{"formula": "ZrBr3", "sg": "P63/mcm, No. 193", "xc": "r2SCAN+D3(BJ)", "remark": "doubtful", "density of states within about 0.2 eV of the Fermi level [states/eV per atom]": 0.311}
{"formula": "AgAu4", "sg": "R-3m, No. 166", "xc": "PBE", "density of states within about 0.2 eV of the Fermi level [states/eV per atom]": 0.283}
{"formula": "NbSSe", "sg": "R3m, No. 160", "case": "same cell size and shape as MoSSe", "xc": "r2SCAN+rVV10", "density of states within about 0.2 eV of the Fermi level [states/eV per atom]": 0.783, "mean Fermi velocity [10⁵ m/s]": 2.698}
{"formula": "A15 GaV3", "sg": "Pm-3n, No. 223", "xc": "WC", "density of states within about 0.2 eV of the Fermi level [states/eV per atom]": 1.671, "spin polarisation near the Fermi level [%]": -5.89, "largest spin moment on one atom [μB]": 0.292}
{"formula": "Cu2NiPt", "sg": "C2/m, No. 12", "xc": "LAK", "density of states within about 0.2 eV of the Fermi level [states/eV per atom]": 0.534, "mean Fermi velocity [10⁵ m/s]": 5.182}
{"formula": "TaGe2Sb", "sg": "R3m, No. 160", "case": "(0001)-plane biaxial strain: +1%", "xc": "r2SCAN+rVV10", "density of states within about 0.2 eV of the Fermi level [states/eV per atom]": 0.513, "mean Fermi velocity [10⁵ m/s]": 3.684, "energy relative to the unstrained cell [meV/atom]": 1.718, "mean in-plane stress, positive in tension [GPa]": 1.345}
{"formula": "Ru2CoHf3B3", "sg": "Amm2, No. 38", "case": "(100)-plane biaxial strain: +2%", "xc": "SCAN", "remark": "doubtful: the average over energy may be far from the value at the Fermi level itself, and can even change the other way", "density of states within about 0.2 eV of the Fermi level [states/eV per atom]": 0.212}
{"formula": "InB2N2Sb", "sg": "P3m1", "case": "at 3 GPa", "xc": "rev-vdW-DF2", "density of states within about 0.2 eV of the Fermi level [states/eV per atom]": 0.129}
{"formula": "Li2IrOsO6", "sg": "R-3", "xc": "LDA", "density of states within about 0.2 eV of the Fermi level [states/eV per atom]": 0.427}
{"formula": "GaCuS2", "sg": "P4/mmm, No. 123", "case": "-2.4% strain along [001], no Poisson relaxation", "xc": "PBE+D3(BJ)", "density of states within about 0.2 eV of the Fermi level [states/eV per atom]": 0.356, "mean Fermi velocity [10⁵ m/s]": 7.109, "energy relative to the unstrained cell [meV/atom]": 6.807, "uniaxial stress, positive in tension [GPa]": -6.210}
{"formula": "PbNi2Co2Ge", "sg": "P3m1, No. 156", "xc": "PBE", "density of states within about 0.2 eV of the Fermi level [states/eV per atom]": 0.920}
{"formula": "VCrBa2S6", "sg": "P-3m1, No. 164", "case": "same cell size and shape as Ba2TiVS6", "xc": "PBE", "density of states within about 0.2 eV of the Fermi level [states/eV per atom]": 0.359, "spin polarisation near the Fermi level [%]": 51.77, "largest spin moment on one atom [μB]": 2.203}
{"formula": "Hg2SnSe2Te", "sg": "Imm2", "xc": "r2SCAN", "density of states within about 0.2 eV of the Fermi level [states/eV per atom]": 0.279}
{"formula": "VTaK2O6", "sg": "P4mm, No. 99", "xc": "LDA", "remark": "doubtful", "density of states within about 0.2 eV of the Fermi level [states/eV per atom]": 0.041}
{"formula": "BiCuLi2", "sg": "Fm-3m, No. 225", "case": "under an applied pressure of 8 GPa", "xc": "PBEsol", "density of states within about 0.2 eV of the Fermi level [states/eV per atom]": 0.302, "mean Fermi velocity [10⁵ m/s]": 7.893}
{"formula": "TiMoN2", "sg": "P-6m2", "case": "at 4 GPa", "xc": "r2SCAN", "density of states within about 0.2 eV of the Fermi level [states/eV per atom]": 0.546, "mean Fermi velocity [10⁵ m/s]": 2.466}